First-principles data

Mn5Se8 (space group C2/m) | GGA-PBE | heat of formation: -0.51 eV/atom
BaSnO2 (space group R3m) | r²SCAN (remark: doubtful: it includes the strain energy of another functional's geometry) | heat of formation: -1.96 eV/atom
stannite copper cadmium tin selenide (space group I-42m) | GGA-PBEsol | heat of formation: -0.34 eV/atom
KAu2BN2 (space group I4/mmm) | PET-OMAD-S (machine-learned potential) | heat of formation: 0.34 eV/atom
w-boron nitride (space group P63mc) | PET-MAD-S 1.6 (machine-learned potential) (remark: doubtful: it includes the strain energy of another functional's geometry) | heat of formation: -1.34 eV/atom [lab value: formation enthalpy = -262 kJ/mol (w-BN (wurtzitic), 298 K, derived from measured w-BN to h-BN transformation enthalpy, differential scanning calorimetry)]
ZnGe2HfO5 (space group P3m1) | GGA-PBE (remark: doubtful: it includes the strain energy of another functional's geometry) | heat of formation: -1.70 eV/atom
tungsten ditelluride, two-dimensional structure | GGA-PBEsol | heat of formation: -0.09 eV/atom
Cd4Cr6O13 (space group I-43m) | PBE+U | heat of formation: -1.61 eV/atom